Simulation summary

* SrY2Al9 in R-3m, neutral Al vacancy (site 1 of 3), 48-atom cell: HSE06 hybrid DFT DOS within ~0.4 eV of E<sub>F</sub> 0.371 states/eV per atom
* Mg1 Ni1 Y2 in P4/mmm, Al on the Ni site (Al<sub>Ni</sub>), 12.5% Al: r2SCAN meta-GGA DOS within ~0.4 eV of E<sub>F</sub> 0.691 states/eV per atom
* Cr3Fe3GeAs2 in P31m, Au substituting for Fe, 1 in 9: HSE12s (remark: doubtful: the cell isn't fully relaxed) DOS within ~0.4 eV of E<sub>F</sub> 0.236 states/eV per atom, spin polarisation in the vicinity of the Fermi level 56.65 %, total spin magnetic moment of the cell 61 μB, highest spin magnetic moment among all atomic sites 4.099 μB
* Ge5 Sn2 in P1, neutral Ge-on-Sn antisite (Ge<sub>Sn</sub>) (site 2 of 4), 28-atom cell: r2SCAN meta-GGA DOS within ~0.4 eV of E<sub>F</sub> 0.045 states/eV per atom